First-principles data

We ran DFT-PBEsol on HgMnSeTe [P3m1] (on the lattice of HgZnSeTe) and found that its DOS within ~0.2 eV of E$_F$ is 0.279 states/eV per atom, its DOS spin polarization near E$_F$ is -64.81 % and its highest spin magnetic moment among all atomic sites is 4.296 μ_B.
We ran DFT (r2SCAN) on HfV2C2 [R-3m] (+3% uniaxial strain along [11-20]) and found that its DOS within ~0.2 eV of E$_F$ is 0.396 states/eV per atom, its strain energy is 11.73 meV per atom and its applied uniaxial stress (σ > 0 for tension) is 10.66 GPa.